Simulation summary

formula	system	theory	remark	stable charge state across the a-InGaZn₄O₇ band gap [e]
In interstitial near the amorphous HfO₂/amorphous InGaZn₄O₇ interface	1.6 Å into the amorphous InGaZn4O7 from interface 1, bonded to 5 O at charge +3	HSE06	one site in one model; shallow levels aren't counted; includes a wider rearrangement of the stack	3